formula, symmetry, system, functional, result
(101)-oriented tetragonal Ge1 Si1 Ta4 surface, P4/mcc, 7.9 Å slab, DFT (PBEsol), vacuum work function 4.14 eV
(010)-oriented orthorhombic Pb2 S3 Sn1 surface, Imm2, 8.8 Å slab, r2SCAN meta-GGA, electron affinity (EA) 3.20 eV